Within r2SCAN+rVV10, LaGeBi (space group Cmcm) is found to have an absorption cross section per unit volume of a small sphere in water from 400 to 700 nm of 16 μm²/μm³ and an absorption cross section per unit volume of a small sphere in water from 700 to 1350 nm of 5.1 μm²/μm³.